{"compound": "hydrogen-passivated Si(100)-2×1 surface with one H bonded to each dimer Si atom", "system": "reaction Si-H* + In(acac)3 → Si-In(acac)2* + Hacac (ligand exchange on a hydrogen-ended surface), in-plane supercell area of 1.18 nm²", "method": "HSE06-D3(BJ)//r2SCAN+rVV10", "remark": "crowded by its periodic images; its k-points omit Γ, so the gap may be too wide", "calculated energy gap of the thin slab including surface states at the reaction's saddle point [eV]": 2.11}
{"compound": "bare β-Si3N4(0001)", "system": "reaction ZrCl4 → ZrCl3* + Cl* (dissociative adsorption), in-plane supercell area of 1.50 nm²", "method": "HSE06-D3(BJ)//r2SCAN+rVV10", "calculated initial band gap Eg of the thin slab with its surface states [eV]": 3.77, "ε_HOMO of the starting slab relative to the vacuum level [eV]": -6.76, "vacuum-aligned lowest empty level of the slab before the surface reaction [eV]": -2.99}
{"compound": "low-quartz SiO₂ (0001) surface capped with F at 9.7 atoms per nm²", "system": "etch step (*O)2SiF2 + HF(g) + H2O(g) → (*O)SiF3 + *OH + H2O(g) (HF breaking the Si-O back bond, with H2O as the proton's relay), simulation cell of 1.44 nm²", "method": "HSE06-D3(BJ)//r2SCAN+rVV10", "remark": "one edge is a state of the slab's back", "calculated energy gap Eg of the thin slab with its surface states prior to the reaction [eV]": 7.75, "position of the slab's highest filled level prior to reaction, with the vacuum level set to zero [eV]": -10.33, "LUMO level of the slab before the etch step (E_vac = 0) [eV]": -2.58}